DFT results

r²SCAN run on Pd2InSb (space group P-6m2) finished: per-atom electron population of the occupied Pd(4d) states = 9.3, DOS-weighted average of E − E_F over occupied Pd 4d states = -3.38 eV, per-atom electron population of the occupied In(5s) states = 1.2, DOS-weighted average of E − E_F over occupied In 5s states = -5.53 eV, per-atom electron population of the occupied In(5p) states = 1.9, DOS-weighted average of E − E_F over occupied In 5p states = -2.93 eV
r²SCAN run on Pt3Rh3Zr2 (space group #47) finished: per-atom electron population of the occupied Zr(4d) states = 2.9, DOS-weighted average of E − E_F over occupied Zr 4d states = -3.26 eV, per-atom electron population of the occupied Rh(4d) states = 8.3, DOS-weighted average of E − E_F over occupied Rh 4d states = -2.60 eV, per-atom electron population of the occupied Pt(5d) states = 8.9, DOS-weighted average of E − E_F over occupied Pt 5d states = -3.76 eV
r²SCAN run on Y4SiCSb (space group #63) finished: per-atom electron population of the occupied Y(4d) states = 2.0, per-atom electron population of the occupied Si(3p) states = 3.4, DOS-weighted average of E − E_F over occupied Si 3p states = -2.14 eV, per-atom electron population of the occupied C(2p) states = 3.3, DOS-weighted average of E − E_F over occupied C 2p states = -2.72 eV, per-atom electron population of the occupied Sb(5s) states = 1.5
r²SCAN run on rubidium dimolybdate (Rb2Mo2O7) (space group #40) finished: per-atom electron population of the occupied Rb(4p) states = 6.0, centre of gravity of the occupied Rb 4p states with respect to the top of the valence band = -8.08 eV, per-atom electron population of the occupied Mo(4d) states = 3.4, centre of gravity of the occupied Mo 4d states with respect to the top of the valence band = -3.29 eV, per-atom electron population of the occupied O(2p) states = 4.8, centre of gravity of the occupied O 2p states with respect to the top of the valence band = -1.62 eV
r²SCAN+rVV10 run on bismuth triselenide (Bi2Se3) (space group #167) finished: per-atom electron population of the occupied Bi(6s) states = 2.0, centre of gravity of the occupied Bi 6s states with respect to the top of the valence band = -10.60 eV, per-atom electron population of the occupied Bi(6p) states = 2.3, per-atom electron population of the occupied Se(4p) states = 4.6, centre of gravity of the occupied Se 4p states with respect to the top of the valence band = -2.39 eV
r²SCAN run on NpCe2Ca3N6 (space group #12) finished: per-atom electron population of the occupied Ce(5d) states = 1.7, centre of gravity of the occupied Ce 5d states with respect to the top of the valence band = -2.74 eV, per-atom electron population of the occupied Ce(4f) states = 0.9, centre of gravity of the occupied Ce 4f states with respect to the top of the valence band = -1.70 eV, per-atom electron population of the occupied Np(6d) states = 1.7, centre of gravity of the occupied Np 6d states with respect to the top of the valence band = -2.81 eV
r²SCAN run on Mg2BaGe (space group #129) finished: per-atom electron population of the occupied Ba(5p) states = 6.0, DOS-weighted average of E − E_F over occupied Ba 5p states = -14.06 eV, per-atom electron population of the occupied Ge(4s) states = 1.7, DOS-weighted average of E − E_F over occupied Ge 4s states = -8.29 eV, per-atom electron population of the occupied Ge(4p) states = 4.5, DOS-weighted average of E − E_F over occupied Ge 4p states = -2.03 eV
r²SCAN run on Rh3HfMg2 (space group #164) finished: per-atom electron population of the occupied Hf(5d) states = 2.9, DOS-weighted average of E − E_F over occupied Hf 5d states = -2.99 eV, per-atom electron population of the occupied Rh(4d) states = 8.6, DOS-weighted average of E − E_F over occupied Rh 4d states = -2.42 eV
r²SCAN run on PtLaSiN (space group #129) finished: per-atom electron population of the occupied La(5d) states = 1.7, DOS-weighted average of E − E_F over occupied La 5d states = -3.37 eV, per-atom electron population of the occupied La(4f) states = 0.2, DOS-weighted average of E − E_F over occupied La 4f states = -2.65 eV, per-atom electron population of the occupied Pt(5d) states = 8.9, DOS-weighted average of E − E_F over occupied Pt 5d states = -4.82 eV
r²SCAN run on SnRh2Si (space group #14) finished: per-atom electron population of the occupied Si(3p) states = 2.6, DOS-weighted average of E − E_F over occupied Si 3p states = -3.94 eV
r²SCAN run on Ga5In2Ag (space group #11) finished: per-atom electron population of the occupied Ga(4s) states = 1.2, DOS-weighted average of E − E_F over occupied Ga 4s states = -5.85 eV, per-atom electron population of the occupied Ga(4p) states = 2.0, DOS-weighted average of E − E_F over occupied Ga 4p states = -3.92 eV
r²SCAN+rVV10 run on C18H16FNO2 (space group #4) finished: per-atom electron population of the occupied C(2p) states = 2.8, centre of gravity of the occupied C 2p states with respect to the top of the valence band = -4.75 eV, per-atom electron population of the occupied H(1s) states = 0.6, centre of gravity of the occupied H 1s states with respect to the top of the valence band = -5.92 eV, per-atom electron population of the occupied O(2p) states = 4.7, centre of gravity of the occupied O 2p states with respect to the top of the valence band = -2.88 eV
r²SCAN run on FeNiSi2 (space group Cm) finished: per-atom electron population of the occupied Fe(3d) states = 7.2, DOS-weighted average of E − E_F over occupied Fe 3d states = -2.19 eV, per-atom electron population of the occupied Ni(3d) states = 8.9, DOS-weighted average of E − E_F over occupied Ni 3d states = -3.04 eV, per-atom electron population of the occupied Si(3p) states = 2.9, DOS-weighted average of E − E_F over occupied Si 3p states = -5.53 eV
r²SCAN run on Rh5Sc (space group #65) finished: per-atom electron population of the occupied Sc(3d) states = 1.8, DOS-weighted average of E − E_F over occupied Sc 3d states = -2.45 eV, per-atom electron population of the occupied Rh(4d) states = 8.2, DOS-weighted average of E − E_F over occupied Rh 4d states = -2.74 eV
r²SCAN run on GaZrRh2 (space group #139) finished: per-atom electron population of the occupied Ga(4p) states = 2.3, DOS-weighted average of E − E_F over occupied Ga 4p states = -3.62 eV
r²SCAN run on ThRh2Ga (space group P63/mmc) finished: per-atom electron population of the occupied Ga(4s) states = 1.2, DOS-weighted average of E − E_F over occupied Ga 4s states = -6.93 eV, per-atom electron population of the occupied Ga(4p) states = 2.0, DOS-weighted average of E − E_F over occupied Ga 4p states = -3.14 eV